First-principles data

1. Rh (space group Fm3̄m), freestanding NW (wire axis ∥ [110], D = 0.96 nm), 14 atoms per repeat: PBEsol on rescaled r²SCAN geometries (remark: functionals differ widely on its moments) electronic density of states at the Fermi energy, N(E_F) 1.83 states/(eV atom)
2. ionizing collision of an electron with a free RuH(CO)₃ molecule producing Ru(CO)₃ + H⁺ + 2e: CCSD(T)//ωB97X-D3(BJ) (remark: not checked against measurements) 0 K thermochemical threshold energy 16.14 eV
3. bare Cu(111), ordered monolayer of the carboxylic acid C11H5F17O2 (R-COOH → RCOO* + ½ H2, R = 1H,1H,2H,2H-perfluorodecyl), 3.64 molecules per nm², 2 per cell: BEEF-vdW on rev-vdW-DF2 geometries (remark: this kind of calculation missed its lab check; such changes were mostly too negative) WF shift vs. uncoated substrate 1.32 eV
4. In substituting for one W atom at a depth of 1.5 Å in W(100): BEEF-vdW on rescaled rev-vdW-DF2 geometries (remark: the same calculation in rev-vdW-DF2 missed its lab check on pure metals) energy change on replacing one tungsten atom with indium drawn from gaseous InH₃ less 3/2 H₂, the removed atom going to solid tungsten -0.50 eV, seg. energy (ref. like site at depth 4.6 Å, negative favors this site) -0.88 eV